Simulation summary

DFT (PBEsol) gives the In_Sn defect in SnPd₅P (#123) (on 1 of 4 sublattice sites) a mean density of states in a window of roughly ±0.4 eV centred on EF of 0.354 states/eV per atom.
r2SCAN meta-GGA gives the neutral Ag_Cu defect (site 3 of 3) in Cu₇Ag (#65) (32-atom simulation cell) a mean density of states in a window of roughly ±0.4 eV centred on EF of 0.276 states/eV per atom.
r²SCAN+rVV10 predicts that the I_Te defect (site 1 of 2) in Mo₃NbSe₆Te₂ (#156) (on 1 of 8 sublattice sites) has a mean density of states in a window of roughly ±0.4 eV centred on EF of 0.335 states/eV per atom.
r2SCAN meta-GGA predicts that a neutral Ba-on-Sr antisite in Ba2SrAg2 (P4/mbm) (30-atom cell) has a mean density of states in a window of roughly ±0.4 eV centred on EF of 0.772 states/eV per atom.
BEEF-vdW gives a neutral H interstitial in HfTaTi2Se8 (Cm) (36-atom cell) a mean density of states in a window of roughly ±0.4 eV centred on EF of 0.426 states/eV per atom.
r2SCAN meta-GGA predicts that the Mo_Ti defect (14-fold site) in Ti₆BSb₂ (#189) (on 1 of 18 sublattice sites) has a mean density of states in a window of roughly ±0.4 eV centred on EF of 0.733 states/eV per atom.
HSEsol gives Pb substituting for Ti (site 1 of 4) in HfZr2Ti4N7 (R3m) (25% Pb) a mean density of states in a window of roughly ±0.4 eV centred on EF of 0.204 states/eV per atom.
DFT (PBEsol) gives the neutral V_Pd defect (site 4 of 5) in AgPd₁₄Sc (#123) (32-atom simulation cell) a mean density of states in a window of roughly ±0.4 eV centred on EF of 1.212 states/eV per atom.
r2SCAN meta-GGA gives Ge substituting for Ga in Ti4GaC2S (P-6m2) (1 in 4) a mean density of states in a window of roughly ±0.4 eV centred on EF of 0.314 states/eV per atom.
r2SCAN meta-GGA gives TaZrK₂O₆ (#225) a mean density of states in a window of roughly ±0.4 eV centred on EF of 0.477 states/eV per atom.
HSE06 hybrid DFT gives the neutral Mo_Se defect (site 1 of 4) in Mo₂TiWSe₈ (#44) (24-atom simulation cell) (remark: doubtful: the cells may differ in a second way, such as a distortion that only some of them made, so their differences needn't come from the stated change) a mean density of states in a window of roughly ±0.4 eV centred on EF of 0.139 states/eV per atom.
HSE06 hybrid DFT predicts that the Ta_W defect (site 1 of 2) in MoTiW₂Te₈ (#156) (on 1 of 6 sublattice sites) has a mean density of states in a window of roughly ±0.4 eV centred on EF of 0.203 states/eV per atom.